Simulation summary

Formula  Symmetry  Case  Method  Result
LaBN₂  P1̄  partner: Ag(001)  r2SCAN  W_adh with Ag(001) (DFT, r²SCAN) 0.76 J/m2; r2SCAN wetting ratio with Ag(001) 0.38; r2SCAN interface energy with Ag(001) 1.31 J/m2
InGaAl₂N₄  Pmn2₁  partner: Ag(001)  r2SCAN  W_adh with Ag(001) (DFT, r²SCAN) 1.13 J/m2; r2SCAN wetting ratio with Ag(001) 0.56; r2SCAN interface energy with Ag(001) 1.62 J/m2
Sr3Al2O6  I4/mmm  -  r2SCAN  W_adh with Ag(001) (DFT, r²SCAN) 0.30 J/m2; r2SCAN interface energy with Ag(001) 1.40 J/m2; r2SCAN wetting ratio with Ag(001) 0.15